DFT results

[HSE06] triclinic Ag2B2SeS3 (space group No. 1) (remark: doubtful: it relaxed to a cell whose proportions differ from the given one's by over 8%): ΔEf = -0.3 eV per atom
[PBEsol] orthorhombic ZnCdTe2 (space group No. 26): ΔEf = -0.4 eV per atom
[r²SCAN+D3(BJ)-ATM] tetragonal MgGa2SiSb4 (space group No. 121): ΔEf = -0.1 eV per atom
[r²SCAN+SOC] trigonal Ta5WCN5 (space group No. 156): ΔEf = -1.0 eV per atom
[HSE06] YCuAl (space group C2/m) (remark: doubtful: it includes the strain energy of another functional's geometry): ΔEf = -0.5 eV per atom
[HSE06] hexagonal Cs4Rb2PAs (space group No. 187) (remark: doubtful: it includes the strain energy of another functional's geometry): ΔEf = -0.2 eV per atom
[r²SCAN+D3(BJ)] monoclinic MgZn5S2Se4 (space group No. 8) (remark: doubtful: it includes the strain energy of another functional's geometry): ΔEf = -1.0 eV per atom
[r²SCAN+rVV10] orthorhombic Sc2HfO (space group No. 65): ΔEf = -1.6 eV per atom
[MACE-MPA-0 (machine-learned potential)] ZnHg4Se5 (space group I-4): ΔEf = -0.3 eV per atom
[LDA] orthorhombic SrBr2 (space group No. 62): ΔEf = -2.6 eV per atom; vs lab value: SrBr2 (P4/n): formation enthalpy = -716 kJ/mol (298 K)
[mBEEF] Sr2PdPtAs2 (space group Pc): ΔEf = -1.1 eV per atom
[optB86b-vdW] trigonal Sn2Pb9Si (space group No. 156) (remark: doubtful: it includes the strain energy of another functional's geometry): ΔEf = 0.3 eV per atom
[r²SCAN+SOC] tetragonal LaInTe (space group No. 129) (remark: doubtful: it includes the strain energy of another functional's geometry): ΔEf = -1.2 eV per atom
[HSE06] BAl6P6As (space group R3m): ΔEf = -0.5 eV per atom
[HSE06] rhombohedral InGa2 (space group No. 166): ΔEf = 0.1 eV per atom
[mBEEF] tetragonal Ti2Ta2Ru (space group No. 139): ΔEf = -0.3 eV per atom